DFT results

intermediate in the aqueous cleavage of the Si-N bond of Si(NHSiH3)3-NH2 (a cluster model of silicon nitride) by NH2OH (by its O), 3 further explicit waters, etchant at 1 mol/L, associative path; at this point: adduct by ωB97M-V/SMD//B3LYP-D4 -> Si-N Wiberg bond order (bond to the leaving group) 0.40, intrinsic atomic orbital charge on the central Si 1.69 e, intrinsic atomic orbital charge on the leaving N -0.76 e, Si-O Wiberg bond order (new bond) 0.51
Si(100)-(2×1), with one H on each dimer atom, etch step (*Si)2(*SiH)Si(OH) + H2O(g) → (*Si)2Si(OH)2 + *SiH2 (H2O breaking the Si-Si dimer bond), 1.18 nm² cell by transition-state theory on ωB97M-V//r²SCAN+rVV10 (remark: r2SCAN+rVV10 missed its lab check on barriers) -> log10 of the rate of crossing the barrier in s⁻¹ (from the gas at 1 Torr, per free site, 25 °C) -13.8, log10 of the rate of crossing the barrier in s⁻¹ (from the gas at 1 Torr, per free site, 250 °C) -6.9, log10 of the rate of crossing the barrier in s⁻¹ (from the gas at 1 Torr, per free site, 600 °C) -3.1, log10 of the rate constant of crossing the barrier in s⁻¹ (from the adsorbed state, 25 °C) -10.0, log10 of the rate constant of crossing the barrier in s⁻¹ (from the adsorbed state, 250 °C) -0.6, log10 of the rate constant of crossing the barrier in s⁻¹ (from the adsorbed state, 600 °C) 4.4
O at the coincidence interface between Rh(111) and bilayer graphene, one solute atom in 0.81 nm², cells matched 13:16 at the surfaces, in-plane twist 13.9°, graphene strains -1.6% and -1.6% by rev-vdW-DF2 (remark: the same calculation in r2SCAN missed its lab check; an idealized interface, with no sites tried inside the graphene) -> Rice-Wang change in the work of separation per solute atom (negative if embrittling) (solute on the graphene fracture surface) 2.82 eV
elementary step CoH(PF2)(PF3)* → CoH(PF3)* + PF2* on CoAl(110) with mixed Al/Co termination by r²SCAN+rVV10//rev-vdW-DF2 (remark: the same calculation in rev-vdW-DF2 missed its lab check; the energy of spin polarization is rev-vdW-DF2's; may be too high, as its change with spin is borrowed; the slab's lower magnetic state isn't used) -> activation barrier from the adsorbed reactant 0.93 eV